Computed values

* a 5-layer stack of WS2 in AbA BcB CbC BcB CbC stacking, sites lettered from the bottom, anions in capitals: rev-vdW-DF2 (remark: not checked against measurements) lattice constant (fixed at the lone layer's) 3.170 Å, interlayer binding energy (per interface) 22.79 meV/Å², electrostatic potential step (vacuum above minus below) -61.1 mV, out-of-plane 2D polarization (positive upward) -0.541 pC/m
* AbA BcB CbC polytype of 3-layer MoS₂, sites lettered from the bottom, anions in capitals: optB86b-vdW (remark: not checked against measurements) lattice constant (fixed at the lone layer's) 3.161 Å, interlayer binding energy (per interface) 25.24 meV/Å², electrostatic potential step (vacuum above minus below) -59.2 mV, out-of-plane 2D polarization (positive upward) -0.524 pC/m